According to GGA-PBE, the (001) α-Fe surface (film thickness 4.3 Å) has a magnetic moment of 2.81 Bohr magnetons per atom.

According to GGA-PBEsol, the (112̄0) Co₃Ge₂ surface (space group P6̄m2) (film thickness 5.8 Å) has a magnetic moment of 0.53 Bohr magnetons per atom.

At the GGA-PBEsol level, the (100) surface of LiFeAs (space group P4/nmm) (7.6 Å film) shows a magnetic moment of 0.56 Bohr magnetons per atom.

According to GGA-PBEsol, the (101̄0) MnCrTe₂ surface (space group P3̄m1) (film thickness 7.1 Å) has a magnetic moment of 1.85 Bohr magnetons per atom.

At the GGA-PBEsol level, the (111) L12 Ni₃Mn surface (film thickness 6.1 Å) shows a magnetic moment of 1.34 Bohr magnetons per atom.

According to GGA-PBE, a two-dimensional structure of MnCl₃ (space group P3₂12) (1-layer-thick film) (remark: not the ground state) has a magnetic moment of 1.00 Bohr magnetons per atom.

According to GGA-PBEsol, Pt₃Co₂Ru₂Ge₂Si₂ (space group P3m1) has a magnetic moment of 0.19 Bohr magnetons per atom.

At the GGA-PBEsol level, the (010) NiFe₄ surface (space group Fmmm) (film thickness 8.0 Å) shows a magnetic moment of 2.27 Bohr magnetons per atom.

At the revPBE level, CoPt2Cu (space group Pmmm) shows a magnetic moment of 0.65 Bohr magnetons per atom.

At the LDA level, the (111) L12 Fe₃Al surface (film thickness 8.3 Å) shows a magnetic moment of 1.75 Bohr magnetons per atom.

According to LDA, RuLaBa₂O₆ (space group R3̄) has a magnetic moment of 0.29 Bohr magnetons per atom.

According to GGA-PBEsol, Al₈PtCoRh₄Ru₂ (space group I4mm) has a magnetic moment of 0.02 Bohr magnetons per atom.

At the PBE+U level, BaSrMn2O6 (space group P-6m2) (remark: not the ground state) shows a magnetic moment of 0.60 Bohr magnetons per atom.

At the LDA level, a two-dimensional structure of Bi₂FeSe₄ (space group R3̄m) (2 layers thick) shows a magnetic moment of 0.57 Bohr magnetons per atom.

According to WC, the (001) surface of Ni (space group Fm-3m) (10.4 Å film) (remark: doubtful) has a magnetic moment of 0.64 Bohr magnetons per atom.

At the BLYP level, the (0001) surface of Ru3Ga (space group P63/mmc) (4.4 Å film) shows a magnetic moment of 0.00 Bohr magnetons per atom.

At the GGA-PBE level, the (110) NiPt₂Fe surface (space group P4/mmm) (film thickness 5.8 Å) shows a magnetic moment of 1.17 Bohr magnetons per atom.

According to LDA+U, a sheet of NiClBr (space group R3m) (2 layers) has a magnetic moment of 0.67 Bohr magnetons per atom.

According to GGA-PBE, B27 FeB has a magnetic moment of 0.57 Bohr magnetons per atom. Experiment gives it a saturation moment per atom of 0.56 μB (FeB type, bulk magnetic measurements).

At the LDA level, the (100) FeNi surface (space group Pmmn) (film thickness 7.5 Å) shows a magnetic moment of 1.62 Bohr magnetons per atom.

According to GGA-PBE, Fe2CoNi (space group Pmmm) has a magnetic moment of 1.86 Bohr magnetons per atom.

At the PW91 level, the (101) surface of CsFe2As2 (space group I4/mmm) (7.2 Å film) shows a magnetic moment of 0.68 Bohr magnetons per atom.

According to GGA-PBEsol, VTi₂HfO₈ (space group P1̄) has a magnetic moment of 0.08 Bohr magnetons per atom.

According to GGA-PBEsol, the (110) AlCdCuMn surface (space group P4mm) (film thickness 8.0 Å) has a magnetic moment of 0.74 Bohr magnetons per atom.

At the GGA-PBE level, the (11-20) surface of RhCo (space group P-6m2) (5.2 Å film) shows a magnetic moment of 1.47 Bohr magnetons per atom.

At the RPBE level, SrCo2As2 (space group I4/mmm) shows a magnetic moment of 0.21 Bohr magnetons per atom.

According to GGA-PBE, the (11-20) surface of KTiSe2 (space group R3m) (3.7 Å film) has a magnetic moment of 0.25 Bohr magnetons per atom.

According to LDA (VWN), the (110) B2 PdMn surface (space group Pm3̄m) (film thickness 17.4 Å) (remark: not the ground state) has a magnetic moment of 2.19 Bohr magnetons per atom.

According to GGA-PBE, a (111)-oriented film of Ni₃Pt (thickness ≈ 8 Å, Ge substituted for the outermost Pt) has a magnetic moment of 0.39 Bohr magnetons per atom.

According to GGA-PBE, the (100) surface of TaMn (space group Cmmm) (8.0 Å film) has a magnetic moment of 0.89 Bohr magnetons per atom.

According to GGA-PBEsol, the (311) Cu₂Co surface (space group Fm3̄m) (film thickness 4.9 Å) has a magnetic moment of 0.60 Bohr magnetons per atom.

According to RPBE, the (112̄0) FeNaO₂ surface (space group R3̄m) (film thickness 4.3 Å) has a magnetic moment of 0.75 Bohr magnetons per atom.